{"compound": "reaction Ti(NH2)CpCl3* → TiCpCl3* + NH2* on N/Ti-terminated TiN(100)", "method": "rev-vdW-DF2", "Ti-N distance in the transition state (breaking bond) [Å]": 3.36, "magnitude of the transition state's imaginary frequency (rigid slab) [cm-1]": 134, "net Bader charge on the adsorbate in the transition state [e]": -1.37, "zero-point correction to the forward barrier [eV]": -0.04}